Relaxed structures from a DFT study of the aqueous cleavage of the Si-N bond of SiF3-NHSi(NH2)3 (a cluster model of silicon nitride) by H3PO4; 3 further explicit waters

They can include metastable forms and fragments. Learned potentials proposed many of the starting structures.

The reactants' complex (3 F, 16 H, 4 N, 7 O, 1 P and 2 Si atoms, singlet), relaxed in B3LYP-D4 in a continuum of water:
33
pbc="F F F"
N 1.154 2.476 0.194
Si 1.475 1.223 1.49
N 0.171 1.471 2.567
N 2.954 1.335 2.277
N 1.44 -0.226 0.571
Si 1.855 -1.781 0.994
F 1.832 -2.019 2.569
F 3.317 -2.234 0.545
F 0.88 -2.852 0.334
O -2.375 0.762 -2.683
P -1.503 0.607 -1.367
O -2.435 -0.319 -0.46
O -1.334 1.969 -0.746
O -0.202 -0.113 -1.662
O -0.323 -2.499 -2.883
O -1.534 -0.775 1.988
O -2.561 -1.474 -4.063
H 1.204 3.436 0.557
H 1.821 2.422 -0.587
H -0.491 2.229 2.4
H 0.346 1.376 3.567
H 3.112 1.972 3.055
H 3.824 1.013 1.858
H 0.871 -0.184 -0.311
H -2.482 -0.087 -3.218
H -2.08 -0.495 0.465
H 0.177 2.347 -0.224
H -0.232 -1.651 -2.372
H -0.479 -3.182 -2.214
H -0.977 0.001 2.249
H -2.269 -0.783 2.619
H -1.801 -1.981 -3.675
H -3.354 -1.983 -3.834

The products' complex (3 F, 16 H, 4 N, 7 O, 1 P and 2 Si atoms, singlet), relaxed in B3LYP-D4 in a continuum of water:
33
pbc="F F F"
N -0.282 1.617 -0.7
Si 0.53 0.742 -2.066
N -0.278 1.202 -3.453
N 2.188 0.898 -2.135
N 0.24 -0.984 -1.557
Si -2.734 -0.432 1.483
F -2.963 0.93 2.36
F -2.71 -1.343 2.92
F -2.752 0.533 0.048
O -1.15 -0.839 1.122
P 0.114 -1.365 1.933
O 1.161 -1.717 0.905
O -0.354 -2.757 2.584
O 0.486 -0.372 2.991
O -4.014 -1.331 0.94
O 3.288 -0.091 0.473
O 1.411 1.748 1.481
H 0.33 1.637 0.172
H -1.207 1.224 -0.423
H 0.065 0.975 -4.384
H -1.255 1.49 -3.458
H 2.622 1.673 -2.632
H 2.787 0.524 -1.392
H -0.76 -1.208 -1.471
H 0.669 -1.259 -0.62
H -0.447 2.602 -0.946
H -1.182 -2.648 3.091
H -4.344 -1.07 0.068
H 2.206 1.28 1.142
H 4.08 -0.368 0.955
H 2.589 -0.758 0.691
H 0.623 -1.635 -2.256
H 1.045 1.103 2.133

An intermediate (3 F, 16 H, 4 N, 7 O, 1 P and 2 Si atoms, singlet), relaxed in B3LYP-D4 in a continuum of water:
33
pbc="F F F"
N 1.774 0.114 3.013
Si 0.849 0.114 1.61
N 0.04 -1.503 1.561
N 1.936 0.013 0.134
N -0.174 1.45 1.554
Si -1.269 1.907 0.286
F -0.82 2.923 -0.93
F -2.823 1.393 0.156
F -1.797 3.238 1.187
O 0.524 -1.055 -2.032
P -0.841 -0.407 -1.866
O -1.146 0.552 -3.104
O -2.015 -1.334 -1.73
O -0.692 0.512 -0.598
O 0.666 2.502 -3.274
O 0.988 -3.189 -0.46
O -2.66 -1.564 0.875
H 2.127 0.979 3.418
H 2.317 -0.693 3.313
H -0.997 -1.448 1.349
H 0.114 -1.974 2.473
H 2.772 -0.558 0.32
H 2.281 0.946 -0.13
H -0.186 2.027 2.395
H 0.794 -2.508 -1.156
H -0.436 1.241 -3.258
H 1.581 2.195 -3.176
H 1.471 -0.385 -0.728
H 0.416 2.841 -2.395
H 0.366 -3.913 -0.627
H 0.428 -2.179 0.846
H -3.091 -0.719 1.079
H -2.497 -1.517 -0.105

An intermediate (3 F, 16 H, 4 N, 7 O, 1 P and 2 Si atoms, singlet), relaxed in B3LYP-D4 in a continuum of water:
33
pbc="F F F"
N -0.155 -1.367 -2.145
Si 0.444 -2.424 -0.776
N 2.112 -2.317 -0.874
N -0.088 -4.011 -0.862
N -0.406 -1.687 0.628
Si 0.525 -0.249 1.605
F 1.482 -1.406 2.22
F 1.29 0.933 2.482
F -0.893 0.039 2.348
O 1.002 1.214 -2.188
P 0.608 1.672 -0.818
O 0.872 0.407 0.137
O -0.824 2.102 -0.606
O 1.616 2.791 -0.338
O -2.393 -0.135 -0.86
O -1.614 3.012 1.815
O 0.882 4.119 1.798
H -1.137 -1.059 -1.993
H 0.388 -0.473 -2.269
H 2.594 -1.44 -1.058
H 2.71 -2.994 -0.405
H -0.986 -4.318 -0.496
H 0.319 -4.686 -1.507
H -0.674 -2.419 1.297
H -0.047 3.794 1.924
H -0.122 -1.866 -3.043
H -1.971 0.757 -0.787
H -3.344 0.015 -0.957
H -1.397 2.651 0.917
H -1.3 -1.272 0.305
H -1.631 2.23 2.39
H 0.802 5.07 1.631
H 1.337 3.316 0.484

An intermediate (3 F, 16 H, 4 N, 7 O, 1 P and 2 Si atoms, singlet), relaxed in B3LYP-D4 in a continuum of water:
33
pbc="F F F"
N -1.315 1.647 0.305
Si 0.304 2.351 -0.08
N 0.033 3.89 -0.67
N 1.01 2.329 1.613
N 1.31 1.324 -0.94
Si 0.973 0.252 -2.279
F 2.612 -0.181 -2.365
F 1.038 0.768 -3.836
F -0.679 0.745 -2.229
O -0.876 -0.871 1
P 0.427 -1.324 1.633
O 1.385 -1.906 0.496
O 1.146 -0.288 2.447
O 0.16 -2.585 2.566
O 0.576 -1.349 -1.996
O -1.78 -2.433 -0.955
O -1.209 -4.332 1.067
H -1.907 1.613 -0.535
H -1.205 0.632 0.64
H -0.665 4.527 -0.289
H 0.708 4.361 -1.269
H 1.966 2.712 1.634
H 0.472 2.883 2.293
H 2.275 1.277 -0.608
H -0.371 -1.577 -1.884
H -1.835 2.169 1.024
H -1.564 -1.797 -0.22
H -1.449 -3.795 0.277
H -0.335 -3.305 2.071
H 1.093 -1.739 -0.445
H 1.074 1.334 1.99
H -2.71 -2.276 -1.179
H -0.66 -5.055 0.725

An intermediate (3 F, 16 H, 4 N, 7 O, 1 P and 2 Si atoms, singlet), relaxed in B3LYP-D4 in a continuum of water:
33
pbc="F F F"
N -2.276 0.2 -0.499
Si -1.37 -1.341 -0.12
N -2.565 -2.521 -0.254
N -0.613 -1.46 1.367
N -0.122 -1.335 -1.405
Si 1.054 0.23 -1.736
F 1.427 -0.474 -3.223
F -0.322 0.984 -2.404
F 2.309 -0.683 -0.998
O 2.149 2.689 0.285
P 0.937 1.898 0.912
O 1.482 1.145 2.186
O -0.174 2.793 1.337
O 0.536 0.828 -0.131
O 3.186 -0.717 1.549
O -2.604 1.733 1.79
O 2.067 1.613 -2
H -3.191 0.03 -0.935
H -1.74 0.805 -1.143
H -3.323 -2.461 -0.93
H -2.391 -3.482 0.032
H 0.223 -0.938 1.611
H -1.116 -1.801 2.182
H -0.569 -1.532 -2.309
H 2.283 2.381 -0.685
H 2.169 0.422 1.997
H -2.566 1.18 2.585
H 0.504 -2.136 -1.253
H 2.971 -1.569 1.961
H -2.457 0.764 0.378
H -1.704 2.147 1.717
H 2.92 -0.81 0.607
H 2.887 1.417 -2.475

An intermediate (3 F, 16 H, 4 N, 7 O, 1 P and 2 Si atoms, singlet), relaxed in B3LYP-D4 in a continuum of water:
33
pbc="F F F"
N -2.482 1.363 0.273
Si -2.134 0.45 1.819
N -3.113 -0.864 2.136
N -2.263 1.655 2.983
N -0.483 -0.179 1.505
Si -0.059 -1.563 0.135
F -1.263 -0.854 -0.813
F 1.24 -1.972 1.111
F -1.126 -2.585 0.919
O 0.006 2.047 -0.511
P 0.864 1.215 -1.415
O 2.145 1.781 -1.92
O 0.031 0.707 -2.686
O 1.18 -0.167 -0.596
O 3.985 0.265 -3.183
O 3.419 -1.201 -1.008
O 0.372 -2.6 -1.131
H -1.582 1.754 -0.13
H -3.144 2.136 0.411
H -4.051 -0.771 2.516
H -2.904 -1.792 1.773
H -2.022 2.627 2.801
H -2.234 1.436 3.977
H -0.127 -0.573 2.385
H 4.036 -0.997 -0.287
H 4.832 0.736 -3.202
H 2.14 -0.587 -0.762
H 0.134 0.623 1.319
H 3.332 0.912 -2.811
H -2.873 0.751 -0.453
H 3.778 -0.733 -1.812
H -0.74 0.167 -2.424
H 1.107 -3.189 -0.918

An intermediate (3 F, 16 H, 4 N, 7 O, 1 P and 2 Si atoms, singlet), relaxed in B3LYP-D4 in a continuum of water:
33
pbc="F F F"
N -1.524 -0.814 2.024
Si 0.023 0.084 2.398
N 0.939 -0.581 3.63
N -0.536 1.624 2.768
N 0.941 -0.106 0.876
Si 1.572 -1.859 0.137
F 2.48 -1.961 1.493
F 2.038 -3.389 -0.326
F 0.01 -2.33 0.243
O -2.802 0.04 -0.209
P -1.997 0.672 -1.306
O -2.986 1.728 -2.017
O -0.722 1.371 -0.904
O -1.698 -0.445 -2.396
O 2.163 -1.162 -1.209
O 0.14 0.131 -4.2
O 1.591 1.278 -2.188
H -1.365 -1.816 1.863
H -2.033 -0.459 1.154
H 0.696 -0.469 4.611
H 1.645 -1.294 3.47
H -1.312 2.055 2.269
H 0.074 2.318 3.193
H 0.376 0.376 0.141
H 2.015 -0.217 -1.46
H -2.186 -0.738 2.806
H 0.82 0.563 -3.632
H 1.784 0.479 0.96
H 2.127 2.082 -2.122
H -2.561 2.268 -2.705
H 0.563 -0.672 -4.542
H 0.727 1.463 -1.729
H -1.003 -0.22 -3.091

An intermediate (3 F, 16 H, 4 N, 7 O, 1 P and 2 Si atoms, singlet), relaxed in B3LYP-D4 in a continuum of water:
33
pbc="F F F"
N 1.79 1.741 0.948
Si 0.078 1.923 0.801
N -0.515 3.489 0.853
N -0.411 0.964 2.309
N -0.551 0.973 -0.461
Si -1.677 1.12 -1.748
F -1.869 2.776 -1.593
F -3.275 0.883 -1.509
F -1.18 1.284 -3.293
O 2.546 -0.789 0.272
P 1.594 -2.006 0.648
O 2.318 -2.746 1.884
O 1.533 -2.929 -0.535
O 0.292 -1.491 1.208
O -1.602 -0.72 -2.066
O 0.668 -1.731 -2.789
O -2.084 -2.089 0.093
H 2.195 1.946 1.865
H 2.263 0.128 0.601
H -0.119 4.216 1.443
H -1.335 3.783 0.33
H 0.038 1.279 3.178
H -1.424 0.985 2.475
H -0.141 -0.036 2.147
H -0.718 -1.102 -2.4
H 2.339 2.244 0.247
H -0.246 0.008 -0.313
H -2.171 -3.046 -0.034
H 3.152 -3.185 1.645
H 0.581 -2.401 -3.484
H 1.005 -2.216 -1.986
H -1.868 -1.299 -1.276
H -1.206 -1.957 0.541

An intermediate (3 F, 16 H, 4 N, 7 O, 1 P and 2 Si atoms, singlet), relaxed in B3LYP-D4 in a continuum of water:
33
pbc="F F F"
N -1.424 1.567 -0.02
Si 0.303 2.108 -0.335
N 0.423 3.748 -0.672
N 0.999 1.956 1.346
N 0.942 1.084 -1.47
Si 0.605 -0.669 -1.731
F 2.215 -1.188 -1.392
F 1 -0.589 -3.367
F -1.053 -0.462 -2.069
O 0.147 -0.885 -0.031
P 0.548 -1.569 1.311
O 2.057 -2.089 1.085
O 0.567 -0.507 2.399
O -0.327 -2.755 1.621
O 0.248 -2.534 -2.042
O -1.874 0.684 2.607
O -1.511 -3.695 -0.548
H -2.092 2.323 -0.215
H -1.655 0.786 -0.657
H 0.348 4.471 0.04
H 0.276 4.115 -1.61
H 2.011 2.141 1.336
H 0.594 2.623 2.017
H 1.625 1.492 -2.107
H 1.035 -3.101 -1.994
H -1.631 1.232 0.96
H -1.037 0.158 2.664
H -0.478 -2.982 -1.481
H -2.391 -3.297 -0.629
H 2.396 -1.811 0.204
H 0.871 0.985 1.775
H -2.591 0.035 2.676
H -1.147 -3.374 0.328
